First-principles data

* Ni(CH2CHCH2)2* → Ni(CH2CHCH2)* + CH2CHCH2* on Al/Ni-terminated NiAl(110): harmonic transition-state theory on RPBE//rev-vdW-DF2 log₁₀(k_−1/s⁻¹), reverse step, per site with θ = 1 for each reacting adsorbate, T = 300 °C 6.1, log10 of the reaction probability per gas-surface collision at 300 °C -9.8